Calculated properties

HfO$_{2}$ (amorphous, 6.7 surface OH per nm²), surface Hf atom (bonded to 6 O, and to O of the adsorbate; 3.0 Å below the adsorbate-free surface's top heavy atom) beside intact adsorbed BuOH, surface concentration Γ = 0.84 nm⁻² / r2SCAN ΔSCF on r2SCAN+rVV10 geometries (remark: its lab check passed, but had no case like this; one small patch, and a learned potential made the glass; its calibration, in a metal, may not carry over; less sure for a transition metal in a compound) / hafnium 4f7/2 ionisation energy referred to the adsorbate-free surface's vacuum level after calibration against a single measured line: 20.96 eV
α-cristobalite SiO2(101) with 4.9 single silanols per nm², Hf atom (in C13H17HfO4; bonded to O and 6 C, and to 2 O of the surface) of the adsorbed product of the step O-Hf(MeCp)2(OMe)* + O3 → O-Hf(MeCp)(OMe)(MeCpO3)* (earlier: Hf(MeCp)2Me(OMe) binds at O-H and loses Me as CH4), coverage 0.61 per nm² / PBEsol ΔSCF on r2SCAN+rVV10 geometries (remark: its lab check passed, but had no case like this; its calibration, in a metal, may not carry over; the product may have lower forms; less sure for a transition metal in a compound) / hafnium 4f7/2 ionisation energy referred to the adsorbate-free surface's vacuum level after calibration against a single measured line: 21.65 eV